HfPd10Ta (C2/m, #12)
functional: GGA-PBEsol
formation energy: -0.53 eV/atom

magnesium thioindate (I-42m, #121)
functional: r²SCAN
formation energy: -1.03 eV/atom

Cd2Sn2SSe3 (P3m1)
functional: SevenNet-0 (machine-learned potential)
formation energy: -0.46 eV/atom

AuCu4In (F-43m)
functional: TM
formation energy: -0.04 eV/atom

InRb2S4Sc (P-3m1, #164)
functional: LDA
formation energy: -1.46 eV/atom

Pb2SnTe4Zn (P2/m, #10)
functional: r²SCAN
formation energy: -0.34 eV/atom

AgYAl (P63/mmc)
functional: HSE06
formation energy: -0.44 eV/atom

BeOsSi (I4mm, #107)
functional: TM
formation energy: -0.57 eV/atom